Computed values

Crystal & Functional & Remark & Result \\
\hline
ScNi$_2$(110) (Fd$\bar{3}$m)/chromium monoboride (111) (Cmcm) interface & r²SCAN+rVV10 & - & W$_{sep}$ 4.81 J/m²; minimum distance across the interface d$_{min}$ 1.94 Å; contact potential difference Φ(ScNi$_2$) − Φ(CrB) -0.85 eV \\
CdZnTe$_2$(001) with a terbium overlayer & r2SCAN meta-GGA & - & interfacial energy γ -2.04 J/m² \\
germanium telluride (100) (Fm$\bar{3}$m)/MgRh$_2$O$_4$(100) (Fd$\bar{3}$m) interface & r²SCAN+rVV10 & - & W$_{sep}$ 1.89 J/m²; minimum distance across the interface d$_{min}$ 1.79 Å; dipole-induced potential shift at the interface -0.83 eV \\
indium arsenide (110) with a lead overlayer & r2SCAN meta-GGA & - & interfacial energy γ 0.50 J/m² \\
Im-3m Cr(100) on Pm-3m BaSnO3(100) & r²SCAN+rVV10 & - & minimum distance across the interface d$_{min}$ 2.02 Å; dipole-induced potential shift at the interface 0.30 eV \\
trimolybdenum silicide (100) (Pm$\bar{3}$n)/calcium telluride (100) (Fm$\bar{3}$m) Schottky contact & r²SCAN+rVV10 with HSE06 band edges & this method failed a lab check: a barrier's change between two metals on one substrate & electron injection barrier 0.51 eV; hole injection barrier 1.51 eV \\
crystalline NbVC$_2$ gate electrode on amorphous zirconia, with 7 interfacial O atoms per nm² & r2SCAN meta-GGA & a learned potential made the glass; this method failed its lab check & WF_eff 4.102 eV \\
Pd(111) on BaO-ended BaZrO3(001) (cubic perovskite structure) & r²SCAN+rVV10 & - & interface spacing 2.50 Å \\
Ti$_3$AlC(100) (Pm$\bar{3}$m)/gallium oxide (100) (C2/m) Schottky contact & r²SCAN+rVV10 with HSE06 band edges & this method failed a lab check: a barrier's change between two metals on one substrate & electron injection barrier 0.02 eV; hole injection barrier 4.14 eV \\
zinc germanium phosphide (101) (I$\bar{4}$2d)/zinc germanium arsenide (101) (I$\bar{4}$2d) interface, fit 2 & r²SCAN+rVV10 & - & W$_{sep}$ 1.88 J/m²; closest atomic contact across the interface 2.35 Å; dipole-induced energy shift at the interface 0.11 eV \\
R-3m NaScO2(10-14) on Pmn21 Cu2CdSiS4(110) & r²SCAN+rVV10 & - & W$_{sep}$ 0.52 J/m²; minimum distance across the interface d$_{min}$ 2.22 Å; dipole-induced potential shift at the interface -1.00 eV \\
O-terminated diamond(111) with a Sc$_3$In overlayer & r²SCAN with HSE06 band edges & this method failed its lab check & electron injection barrier 4.03 eV; hole injection barrier 1.26 eV \\
zinc gallate (100) (Fd$\bar{3}$m) on a copper aluminum oxide (10$\bar{1}$0) (P6$_3$/mmc) substrate & r²SCAN+rVV10 with HSE06 band edges & - & VBM of ZnGa$_2$O$_4$ relative to CuAlO$_2$ -2.44 eV; CBM of ZnGa$_2$O$_4$ relative to CuAlO$_2$ -1.52 eV \\
CuAl(001) (C2/m)/copper gallium oxide (01$\bar{1}$2) (R$\bar{3}$m) Schottky contact & r²SCAN+rVV10 with HSE06 band edges & this method failed a lab check: a barrier's change between two metals on one substrate & electron injection barrier 0.58 eV; hole injection barrier 1.86 eV \\
zirconium(0001)/Zr-terminated zirconium diboride (0001) interface & r²SCAN+rVV10 & - & W$_{sep}$ 3.85 J/m²; min(W$_{sep}$, 2γ_metal) 3.85 J/m²; contact angle 12 deg; interface spacing 2.80 Å \\
Pm-3m RuAl(110) on P6/mmm LaGa2(10-11) & r²SCAN+rVV10 & - & W$_{sep}$ 2.90 J/m²; minimum distance across the interface d$_{min}$ 2.54 Å; contact potential difference Φ(RuAl) − Φ(LaGa$_2$) 1.13 eV \\
Nb$_3$B$_2$(100) (P4/mbm)/zinc telluride (110) (F$\bar{4}$3m) interface & r²SCAN+rVV10 & - & minimum distance across the interface d$_{min}$ 2.09 Å; dipole-induced potential shift at the interface -0.17 eV \\
crystalline silver gate electrode on amorphous hafnium silicate & r2SCAN meta-GGA & a learned potential made the glass; this method failed its lab check & WF_eff 4.436 eV \\
Bi$_4$Se$_3$(0001) (R$\bar{3}$m)/tantalum oxynitride (100) (P2$_1$/c) interface & r²SCAN+rVV10 & this method failed a lab check: work of separation & W$_{sep}$ 0.39 J/m² \\
gallium nitride covered by amorphous P$_{0.8}$Si$_{0.2}$O$_{2.4}$ & dielectric-dependent PBE0 & a learned potential made the glass & calculated band gap of the dielectric 9.285 eV \\
In(101) on GaPO4(01−12) (berlinite structure) & r²SCAN+rVV10 & - & interface spacing 2.59 Å \\
silicon(001) with a Zr$_5$Si$_3$ overlayer, with segregated F & r2SCAN meta-GGA & - & interfacial energy γ 0.22 J/m² \\
molybdenum disulfide (0001) (R3m)/potassium phosphide (0001) (P6$_3$/mmc) interface & r²SCAN+rVV10 & - & W$_{sep}$ 0.54 J/m²; minimum distance across the interface d$_{min}$ 3.19 Å; dipole-induced potential shift at the interface 2.76 eV \\
silver indium sulfide (103) (I$\bar{4}$2d) on a copper indium diselenide (103) (I$\bar{4}$2d) substrate, fit 3 & r²SCAN+rVV10 with dielectric-dependent hybrid r²SCAN band edges & not checked against measurements & VBM of AgInS$_2$ relative to CuInSe$_2$ -0.73 eV; CBM of AgInS$_2$ relative to CuInSe$_2$ 0.25 eV \\
Mo$_2$GaC(0001) (P6$_3$/mmc)/thorium(IV) nitride (0001) (R$\bar{3}$m) interface & r²SCAN+rVV10 & this method failed a lab check: work of separation & W$_{sep}$ 2.97 J/m² \\
barium titanate (010) (Amm2)/thorium disulfide (011) (Pnma) interface & r²SCAN+rVV10 & - & W$_{sep}$ 1.45 J/m²; minimum distance across the interface d$_{min}$ 2.14 Å; dipole-induced potential shift at the interface -1.34 eV \\
zinc oxide (000$\bar{1}$) with a TiCu overlayer & r2SCAN meta-GGA & - & interfacial energy γ -3.72 J/m² \\
aluminum antimonide (110) (F$\bar{4}$3m) on a copper indium telluride (110) (I$\bar{4}$2d) substrate & r²SCAN+rVV10 with dielectric-dependent hybrid r²SCAN band edges & this method missed its lab check & CBM of AlSb relative to CuInTe$_2$ 0.72 eV \\
PdSn4 on Ge(110) & r²SCAN with HSE06 band edges & this method failed its lab check & electron injection barrier 0.66 eV; hole injection barrier -0.01 eV \\
cadmium sulfide (0001)A (P6$_3$mc)/molybdenum disulfide (0001) (R3m) interface & r²SCAN+rVV10 & - & W$_{sep}$ 0.35 J/m²; minimum distance across the interface d$_{min}$ 3.14 Å; dipole-induced potential shift at the interface 0.32 eV \\
amorphous Al0.8Ga0.2O1.5 on 4H-SiC & r²SCAN with hybrid band edges & a learned potential made the glass; this method failed a lab check: barrier for electrons & electron injection barrier 0.493 eV \\
HZO(001) (P2$_1$)/tungsten(100) (Im$\bar{3}$m) interface & r²SCAN+rVV10 & an idealized interface; this method failed its lab check & inverse interface capacitance with both electronic and lattice screening -0.3 m²/F; relaxed-ion EOT penalty -0.1 Å \\